Simulation summary

Task: estimate the r2SCAN+rVV10//rev-vdW-DF2 result for the reaction Rh(CH3C(O)CHC(CH2)O)(acac)2* → Rh(acac)2* + CH3C(O)CHC(CH2)O* on Rh(100) (acac: acetylacetonate) (remark: this method puts whole depositions too far uphill).
Answer: ΔrE for separately adsorbed species -0.36 eV

Q: What does optB88-vdW//rev-vdW-DF2 give for CHCC(ads) → CHC(ads) + C(ads) on Al-terminated NiAl(100) (remark: not checked against measurements)?
A: The ΔrE for separately adsorbed species is -0.11 eV.

Task: estimate the RPBE//rev-vdW-DF2 result for the reaction CH3N* → CH3* + N* on Si/Ti-terminated Ti5Si3(0001) (remark: not checked against measurements; the program warned about an electronic state; an adsorbed atom has sunk below the surface).
Answer: ΔrE for separately adsorbed species -2.45 eV

Task: estimate the r2SCAN+rVV10//rev-vdW-DF2 result for decomposition of adsorbed AlH(CH3) to adsorbed AlH and adsorbed CH3 on Al/Ru-terminated RuAl(110) (remark: this method puts whole depositions too far uphill; the slab's lower magnetic state isn't used).
Answer: ΔrE for separately adsorbed species 0.67 eV

Task: estimate the optB88-vdW//rev-vdW-DF2 result for HCHO* dissociation to HCO* + H* on C6H6/Mo(110) with 1.7 C6H6 species/nm² (1.75 nm² cell) (remark: not checked against measurements).
Answer: ΔrE for separately adsorbed species -0.47 eV

Q: What does rev-vdW-DF2//r2SCAN+rVV10 give for the etch step (*O)SiF3 + CH3F(g) → *OCH3 + SiF4(g) (CH3F breaking the last Si-O back bond; once the site has reacted with 1 HF) on α-quartz SiO2(0001) with 9.7 geminal silanols per nm² (1.44 nm² cell) (remark: not checked against measurements; other bonds change too)?
A: The E_rxn (non-interacting products minus non-interacting reactants) is 0.25 eV and the reaction energy from separated reactants to adsorbed products is 0.03 eV.

Q: What does optB88-vdW//rev-vdW-DF2 give for the elementary reaction Si3H8* → SiH3SiHSiH3* + H* on Si-terminated WSi2(112) (tetragonal phase) at a preadsorbed Si coverage of 14.5 nm⁻² (1.24 nm² cell) (remark: not checked against measurements; the surface itself rearranges; the layer rearranges into a lower form than its reference; an adsorbed state may be short-lived; the search may have missed a lower arrangement of the layer)?
A: The ΔrE for separately adsorbed species is -1.35 eV.

Task: estimate the r2SCAN+rVV10 result for the reaction O-H* + O-ZnCl* → (O)2Zn* + HCl (later ligand exchange; following O-H* + ZnCl2 → O-ZnCl* + HCl; the grafted Zn is bonded to one O and one OH of the surface) on hydroxylated wurtzite ZnO(0001), with 5.6 bridging OH per nm² (1.08 nm² cell) (remark: not checked against measurements; the polar slab has an unscreened field).
Answer: energy of the separated products relative to the initial state 2.99 eV, energy of reaction to the separated products at the best site found 2.81 eV, reaction energy with the products still adsorbed 2.51 eV and energy cost of releasing the product molecule from the surface into the gas phase 0.48 eV

Task: estimate the HSE06-D3(BJ)//r2SCAN+rVV10 result for the ligand transfer F* + SiHCl(CH3)2 → Cl* + SiHF(CH3)2, which hands Cl to a top Pb atom (originally bonded to 7 F) on (111)-oriented β-PbF2 surface (1.35 nm² cell) (remark: not checked against measurements; may include a rearrangement of the surface; other bonds change too).
Answer: energy change from the most tightly bound state found to the separated products 0.70 eV

Q: What does RPBE//rev-vdW-DF2 give for H2O* dissociation to OH* + H* on CH2CHCHCH2/Ru(0001) with 2.0 CH2CHCHCH2 species/nm² (1.02 nm² cell) (remark: not checked against measurements)?
A: The ΔrE for separately adsorbed species is -0.27 eV.

Q: What does rev-vdW-DF2 give for CH3NC(CH3)NCH2* → CH3NC(CH3)N* + CH2* on the Ni/Si-terminated NiSi(010) surface (b < a < c) (remark: not checked against measurements)?
A: The ΔrE for separately adsorbed species is -0.15 eV.

Q: What does RPBE//rev-vdW-DF2 give for *CH2CHCHO → *CH2CHCO + *H over Ni(111) (remark: not checked against measurements)?
A: The ΔrE for separately adsorbed species is 0.06 eV.

Q: What does r2SCAN+rVV10//rev-vdW-DF2 give for c-[CCCH2CH2CH(O)CCH2CH]* + O* → c-[CCCH2CH2CH(O)CCHCH]* + OH* on Ir(100) (remark: not checked against measurements)?
A: The ΔrE for separately adsorbed species is -0.26 eV.

Q: What does rev-vdW-DF2 give for the reaction AlH2(hfac)* → AlH(hfac)* + H* on Al/Cu-terminated η2-CuAl(001) (axes b < c < a) (hfac: hexafluoroacetylacetonate) (remark: this method puts whole depositions too far uphill)?
A: The ΔrE for separately adsorbed species is 0.06 eV.

Task: estimate the optB88-vdW//rev-vdW-DF2 result for the elementary step CH3C(CH3)NCCH3* → CH3C(CH2)NCCH3* + H* on the Al/Cu-terminated θ-CuAl2(101) surface (remark: not checked against measurements).
Answer: ΔrE for separately adsorbed species 0.11 eV

Q: What does rev-vdW-DF2//r2SCAN+rVV10 give for the reaction B(C2H5)2* → BH(C2H5)* + C2H4(g) (β-hydride elimination; the group's β H atom goes to the B atom that bore the alkyl) at the two atoms of one dimer (Ge-B(C2H5)2 and Ge-H) on otherwise hydrogen-covered germanium (001)-(2×1) surface (2.56 nm² cell) (remark: not checked against measurements)?
A: The overall reaction energy, products separated is 1.58 eV.